Calculated properties

a-GaZnO (Ga:Zn = 2:1), Ga atom (bonded to 4 O; 3.74 Å from the defect) at an O vacancy (charge +2; the missing O was bonded to 2 Ga and 1 Zn; nearest metals Ga at 1.9 Å, Ga at 2.0 Å, Zn at 2.0 Å, Zn at 3.2 Å and Ga at 3.3 Å) / r2SCAN (remark: such values missed their lab check; a learned potential made the glass; includes a lasting rearrangement of the glass) / NQCC C_Q for Ga-71: 12.1 MHz / quadrupolar asymmetry: 0.81
amorphous In-Ga-Zn-O (In:Ga:Zn = 10:1:1), O atom (of a hydroxyl; neighbours In at 2.15 Å (which has 5 O), In at 2.16 Å (5 O), In at 2.33 Å (6 O); H at 0.968 Å; 0.97 Å from the defect) at interstitial H (charge +1; as a hydroxyl; nearest metals In at 2.7 Å, In at 2.7 Å, In at 2.9 Å, Zn at 3.1 Å and In at 3.1 Å) / HSE06 on r2SCAN geometries (remark: such values missed their lab check; a learned potential made the glass) / C_Q(¹⁷O): -6.92 MHz / quadrupolar asymmetry: 0.68
TaC (Fm-3m), free-standing 1.74 nm thick (110) film, 11 atomic layers, 300 K, current along [001] / r2SCAN (remark: not checked against measurements) / conductance per unit width in the ballistic limit (Fermi energy shifted by -0.2 eV): 17.3 G₀/nm / conductance per unit width in the ballistic limit (Fermi energy shifted by -0.1 eV): 17.8 G₀/nm / conductance per unit width in the ballistic limit (Fermi energy shifted by +0.1 eV): 17.9 G₀/nm / conductance per unit width in the ballistic limit (Fermi energy shifted by +0.2 eV): 19.4 G₀/nm
reaction SiH3CH3* → CH3* + SiH3* on Ni-terminated δ-Ni2Si(100) (axes b < a < c) precovered with 7.6 CH3 per nm², surface cell area 1.05 nm² / harmonic transition-state theory on rev-vdW-DF2 (remark: this method missed its lab check on clean surfaces' barriers; the layer rearranges into a higher form than its reference, and a lower one may exist; the search may have missed a lower arrangement of the layer; only an estimate, as no saddle converged) / log10 of the forward rate constant in s⁻¹ at 200 °C: -14.3 / log10 of the forward rate constant in s⁻¹ at 300 °C: -10.1 / log10 of the forward rate constant in s⁻¹ at 400 °C: -7.1 / log₁₀(k_−1/s⁻¹), reverse step, per site with θ = 1 for each reacting adsorbate, T = 300 °C: 4.8 / log10(reaction probability per collision from the gas) at 300 °C, site blocking by the layer ignored: -23.0